{"formula": "La2ZnAl3", "sg": "#69", "xc": "r2SCAN", "average QTAIM atomic volume of La [Å³]": 24.4, "average QTAIM atomic volume of Zn [Å³]": 24.7, "average QTAIM atomic volume of Al [Å³]": 24.4}
{"formula": "Ti6Ga2C", "sg": "#123", "xc": "r2SCAN", "average QTAIM atomic volume of Ti [Å³]": 12.5, "average QTAIM atomic volume of Ga [Å³]": 24.0, "average QTAIM atomic volume of C [Å³]": 13.3}
{"formula": "NiAgSb6", "sg": "C2/m", "xc": "r2SCAN+rVV10", "average QTAIM atomic volume of Ni [Å³]": 14.4, "average QTAIM atomic volume of Ag [Å³]": 20.8, "average QTAIM atomic volume of Sb [Å³]": 29.0}
{"formula": "VWB2", "sg": "#26", "xc": "r2SCAN", "average QTAIM atomic volume of V [Å³]": 8.5, "average QTAIM atomic volume of W [Å³]": 13.4, "average QTAIM atomic volume of B [Å³]": 8.4}
{"formula": "Y3NiPt2In3", "sg": "P-62m", "xc": "r2SCAN", "average QTAIM atomic volume of Y [Å³]": 15.2, "average QTAIM atomic volume of Ni [Å³]": 17.7, "average QTAIM atomic volume of Pt [Å³]": 28.7, "average QTAIM atomic volume of In [Å³]": 22.8}
{"formula": "CaAg4", "sg": "#87", "xc": "r2SCAN", "average QTAIM atomic volume of Ca [Å³]": 12.9, "average QTAIM atomic volume of Ag [Å³]": 21.3}
{"formula": "Ca3MgAu3", "sg": "#63", "xc": "r2SCAN", "average QTAIM atomic volume of Ca [Å³]": 15.1, "average QTAIM atomic volume of Mg [Å³]": 11.2, "average QTAIM atomic volume of Au [Å³]": 38.9}
{"formula": "ZrVFe", "sg": "#74", "xc": "r2SCAN", "average QTAIM atomic volume of Zr [Å³]": 15.2, "average QTAIM atomic volume of V [Å³]": 14.5, "average QTAIM atomic volume of Fe [Å³]": 17.7}
{"formula": "Sr2NiSn6", "sg": "P-3m1", "xc": "r2SCAN", "average QTAIM atomic volume of Sr [Å³]": 20.1, "average QTAIM atomic volume of Ni [Å³]": 16.2, "average QTAIM atomic volume of Sn [Å³]": 30.3}
{"formula": "TlGeICl2", "sg": "#8", "xc": "r2SCAN+rVV10", "average QTAIM atomic volume of Tl [Å³]": 35.5, "average QTAIM atomic volume of Ge [Å³]": 17.2, "average QTAIM atomic volume of I [Å³]": 48.1, "average QTAIM atomic volume of Cl [Å³]": 31.1}
{"formula": "Rb3Ag2Cl5", "sg": "Immm", "xc": "r2SCAN+rVV10", "average QTAIM atomic volume of Rb [Å³]": 26.4, "average QTAIM atomic volume of Ag [Å³]": 21.5, "average QTAIM atomic volume of Cl [Å³]": 29.7}
{"formula": "Y6Se3S2", "sg": "#12", "xc": "r2SCAN", "average QTAIM atomic volume of Y [Å³]": 19.4, "average QTAIM atomic volume of Se [Å³]": 31.3, "average QTAIM atomic volume of S [Å³]": 27.6}
{"formula": "MgPdTeO6", "sg": "P-31c", "xc": "r2SCAN", "average QTAIM atomic volume of Mg [Å³]": 5.1, "average QTAIM atomic volume of Pd [Å³]": 10.7, "average QTAIM atomic volume of Te [Å³]": 8.5, "average QTAIM atomic volume of O [Å³]": 12.8}
{"formula": "Hf4CuC2", "sg": "#63", "xc": "r2SCAN", "average QTAIM atomic volume of Hf [Å³]": 14.2, "average QTAIM atomic volume of Cu [Å³]": 21.7, "average QTAIM atomic volume of C [Å³]": 14.5}
{"formula": "YNbGa", "sg": "#129", "xc": "r2SCAN", "average QTAIM atomic volume of Y [Å³]": 17.4, "average QTAIM atomic volume of Nb [Å³]": 19.6, "average QTAIM atomic volume of Ga [Å³]": 28.5}
{"formula": "Sc4CoRhCu2", "sg": "#166", "xc": "r2SCAN", "average QTAIM atomic volume of Sc [Å³]": 11.0, "average QTAIM atomic volume of Co [Å³]": 21.8, "average QTAIM atomic volume of Rh [Å³]": 26.2, "average QTAIM atomic volume of Cu [Å³]": 20.1}
{"formula": "ScMg3Pt4", "sg": "#51", "xc": "r2SCAN", "average QTAIM atomic volume of Sc [Å³]": 9.6, "average QTAIM atomic volume of Mg [Å³]": 5.2, "average QTAIM atomic volume of Pt [Å³]": 25.9}
{"formula": "Na2PuSe2S", "sg": "#12", "xc": "r2SCAN", "average QTAIM atomic volume of Na [Å³]": 9.7, "average QTAIM atomic volume of Pu [Å³]": 19.6, "average QTAIM atomic volume of Se [Å³]": 38.0, "average QTAIM atomic volume of S [Å³]": 34.9}
{"formula": "CsScP2Se4S3", "sg": "C2", "xc": "r2SCAN+rVV10", "average QTAIM atomic volume of Cs [Å³]": 38.2, "average QTAIM atomic volume of Sc [Å³]": 10.7, "average QTAIM atomic volume of P [Å³]": 12.7, "average QTAIM atomic volume of Se [Å³]": 34.5, "average QTAIM atomic volume of S [Å³]": 30.1}
{"formula": "SrLa3P4", "sg": "#13", "xc": "r2SCAN+rVV10", "average QTAIM atomic volume of Sr [Å³]": 19.3, "average QTAIM atomic volume of La [Å³]": 22.5, "average QTAIM atomic volume of P [Å³]": 34.4}
{"formula": "C7H9BrClNO4", "sg": "#2", "xc": "r2SCAN+rVV10", "average QTAIM atomic volume of C [Å³]": 10.4, "average QTAIM atomic volume of H [Å³]": 5.1, "average QTAIM atomic volume of O [Å³]": 15.7, "average QTAIM atomic volume of N [Å³]": 12.5, "average QTAIM atomic volume of Br [Å³]": 37.0, "average QTAIM atomic volume of Cl [Å³]": 5.2}
{"formula": "lead uranate (PbUO4)", "sg": "#57", "xc": "r2SCAN", "average QTAIM atomic volume of Pb [Å³]": 21.2, "average QTAIM atomic volume of U [Å³]": 14.4, "average QTAIM atomic volume of O [Å³]": 14.1}
{"formula": "Pd5Cu4Au4", "sg": "#87", "xc": "r2SCAN", "average QTAIM atomic volume of Pd [Å³]": 15.4, "average QTAIM atomic volume of Cu [Å³]": 11.0, "average QTAIM atomic volume of Au [Å³]": 17.7}
{"formula": "C8H6Br2O2", "sg": "P21/c", "xc": "r2SCAN+rVV10", "average QTAIM atomic volume of C [Å³]": 9.4, "average QTAIM atomic volume of H [Å³]": 5.2, "average QTAIM atomic volume of O [Å³]": 16.1, "average QTAIM atomic volume of Br [Å³]": 36.8}